Calculated properties

Q: What does EAM (force field) give for TaWMo2 (No. 10) (biaxial ε∥ = +1%, (001) plane)?
A: The energy relative to the unstrained cell is 4.432 meV/atom and the mean in-plane stress, positive in tension is 4.325 GPa.

Task: estimate the r²SCAN+SOC result for ZrO2 (No. 137) (biaxial ε∥ = -3%, (001) plane).
Answer: energy relative to the unstrained cell 38.48 meV/atom and mean in-plane stress, positive in tension -18.88 GPa

Task: estimate the PET-OMAD-S (machine-learned potential) result for Sr2Hf2Pb2Bi (No. 9) (strained +4.5% in shear between [001] and [010]).
Answer: energy relative to the unstrained cell 2.527 meV/atom and shear stress 0.622 GPa

Task: estimate the SevenNet-0 (machine-learned potential) result for Pb2InNbO6 (No. 38) (+2% biaxial strain parallel to (100), zero out-of-plane strain).
Answer: energy relative to the unstrained cell 4.818 meV/atom and mean in-plane stress, positive in tension 2.350 GPa

Task: estimate the PET-OMat-S (machine-learned potential) result for ZnAl6SiN8 (No. 6) (biaxial ε∥ = +0.75%, (010) plane).
Answer: energy relative to the unstrained cell 1.499 meV/atom and mean in-plane stress, positive in tension 2.935 GPa

Task: estimate the PBE+D3(BJ) result for HgO (No. 154) (biaxial ε∥ = -1.5%, (0001) plane).
Answer: energy relative to the unstrained cell 1.628 meV/atom and mean in-plane stress, positive in tension -0.823 GPa

Q: What does Stillinger-Weber (force field) give for Zn2SeS (No. 115) (+2% biaxial strain parallel to (001), zero out-of-plane strain)?
A: The energy relative to the unstrained cell is 9.126 meV/atom and the mean in-plane stress, positive in tension is 3.291 GPa.

Q: What does PBE give for Al2PSb (No. 160) (strained +1.2% in shear between [1-100] and [11-20])?
A: The energy relative to the unstrained cell is 0.435 meV/atom and the shear stress is 0.461 GPa.

Task: estimate the Stillinger-Weber (force field) result for HgCd3S2Se2 (No. 156) (+3% biaxial strain parallel to (0001), zero out-of-plane strain).
Answer: energy relative to the unstrained cell 20.02 meV/atom and mean in-plane stress, positive in tension 3.857 GPa

Q: What does PET-MAD-S 1.6+D3(BJ) (machine-learned potential) give for Ga4TeSe2S (No. 156) (biaxial ε∥ = -3%, (0001) plane)?
A: The energy relative to the unstrained cell is 17.39 meV/atom and the mean in-plane stress, positive in tension is -3.865 GPa.

Q: What does PET-OMat-S (machine-learned potential) give for orthorhombic Ba2In2O5 (+1% [100] uniaxial strain)?
A: The energy relative to the unstrained cell is 0.429 meV/atom and the uniaxial stress, positive in tension is 0.764 GPa.

Q: What does PET-OMAD-S (machine-learned potential) give for MgZnW2O8 (No. 3) (biaxial ε∥ = +2%, (001) plane)?
A: The energy relative to the unstrained cell is 5.934 meV/atom and the mean in-plane stress, positive in tension is 4.169 GPa.